DFT results

PBEsol gives w-Ga₀.₇₅Sc₀.₂₅N:Y with Y at 12.5% of cation sites (0 GPa, Ga₃₀Sc₁₂Y₆N₄₈ quasirandom supercell, single configuration, one polar domain) (remark: the same calculation in r2SCAN+rVV10 missed its lab check) a d33 of 23.3 pm/V, a d31 of -8.8 pm/V, a d15 of -3.5 pm/V and a d33,f (clamped film, along c) of 12.23 pm/V.
r²SCAN gives w-Al₀.₈₃Sc₀.₁₇N:Ga with Ga at 16.7% of cation sites (0 GPa, Al₃₂Sc₈Ga₈N₄₈ quasirandom supercell, single configuration, one polar domain) (remark: the same calculation in r2SCAN+rVV10 missed its lab check) a d33 of 8.4 pm/V, a d31 of -3.4 pm/V, a d15 of -2.7 pm/V and a d33,f (clamped film, along c) of 5.70 pm/V.
r²SCAN gives wurtzite AlN with In on 12.5% of the cation sites and Y on 12.5% of the cation sites (stress-free, one quasi-random Al36In6Y6N48 cell, single domain) (remark: the same calculation in r2SCAN+rVV10 missed its lab check) a d33 of 8.5 pm/V, a d31 of -3.7 pm/V, a d15 of -4.2 pm/V and a d33,f (clamped film, along c) of 5.66 pm/V.
HSE06 predicts that wurtzite AlN co-doped with Li (12.5% of cation sites) and Hf (25% of cation sites) (0 GPa, Al₃₀Hf₁₂Li₆N₄₈ quasirandom supercell, single configuration, one polar domain) (remark: the same calculation in r2SCAN+rVV10 missed its lab check) has a d33 of 43.0 pm/V, a d31 of -14.4 pm/V, a d15 of -1.6 pm/V and a d33,f (clamped film, along c) of 20.88 pm/V.
PBEsol predicts that Be-doped wurtzite Al₀.₇₅Sc₀.₂₅N with 18.8% cation substitution and compensating N vacancies on 6.25% of N sites (0 GPa, Al₂₇Sc₁₂Be₉N₄₅ quasirandom supercell, single configuration, one polar domain) (remark: the same calculation in r2SCAN+rVV10 missed its lab check) has a d33 of 36.9 pm/V, a d31 of -13.2 pm/V, a d15 of -1.1 pm/V and a d33,f (clamped film, along c) of 17.25 pm/V.
LDA predicts that wurtzite Al0.75Sc0.25N with Ga on 50% of the cation sites (stress-free, one quasi-random Ga24Sc12Al12N48 cell, single domain) (remark: the same calculation in r2SCAN+rVV10 missed its lab check) has a d33 of 11.1 pm/V, a d31 of -4.5 pm/V, a d15 of -3.6 pm/V and a d33,f (clamped film, along c) of 6.78 pm/V.
LDA gives wurtzite Zn0.67Mg0.33O with Be on 16.7% of the cation sites (stress-free, one quasi-random Zn24Mg16Be8O48 cell, single domain) (remark: the same calculation in r2SCAN+rVV10 missed its lab check) a d33 of 13.0 pm/V, a d31 of -6.1 pm/V, a d15 of -9.2 pm/V and a d33,f (clamped film, along c) of 6.64 pm/V.
PBEsol gives the polar Pca2₁ phase of Hf₀.₅Zr₀.₅O₂ with 6.25 cat.% La and 6.25 cat.% P (zero stress, single Hf₁₄Zr₁₄La₂P₂O₆₄ SQS, single domain, axis 1 ∥ long axis, axis 3 ∥ P (fluorite reference)) (remark: not checked against measurements; the polar phase is strongly distorted; a more distorted form of the stress-free polar phase is lower; uncertain, as one strain is very soft; functionals disagree widely) a d33 of -2.2 pm/V.
r²SCAN predicts that wurtzite GaN co-doped with Mg (16.7% of cation sites) and Ge (16.7% of cation sites) (0 GPa, Ga₃₂Mg₈Ge₈N₄₈ quasirandom supercell, single configuration, one polar domain) (remark: the same calculation in r2SCAN+rVV10 missed its lab check) has a d33 of 3.2 pm/V, a d31 of -1.6 pm/V, a d15 of -3.1 pm/V and a d33,f (clamped film, along c) of 2.35 pm/V.
r²SCAN gives wurtzite AlN co-doped with Sr (12.5% of cation sites) and Ge (12.5% of cation sites) (0 GPa, Al₃₆Sr₆Ge₆N₄₈ quasirandom supercell, single configuration, one polar domain) (remark: the same calculation in r2SCAN+rVV10 missed its lab check) a d33 of 4.9 pm/V, a d31 of -2.1 pm/V, a d15 of -4.0 pm/V and a d33,f (clamped film, along c) of 3.58 pm/V.
r²SCAN gives wurtzite AlN with In on 4.17% of the cation sites and Y on 4.17% of the cation sites (stress-free, one quasi-random Al44In2Y2N48 cell, single domain) (remark: the same calculation in r2SCAN+rVV10 missed its lab check) a d33 of 5.9 pm/V, a d31 of -2.4 pm/V, a d15 of -3.0 pm/V and a d33,f (clamped film, along c) of 4.33 pm/V.
r2SCAN+rVV10 gives Pca21-phase Hf₀.₅Zr₀.₅O₂ with V on 12.5% and vacancies on 3.12% of the cation sites, the vacancies compensating the dopant charge (zero stress, single Zr₁₄Hf₁₃V₄O₆₄ SQS, single domain, axis 1 ∥ long axis, axis 3 ∥ P (fluorite reference)) (remark: not checked against measurements; uncertain, as one strain is very soft) a d33 of 1.7 pm/V, a d31 of -193.2 pm/V, a d32 of -1.4 pm/V, a d15 of -107.9 pm/V and a d24 of 23.0 pm/V.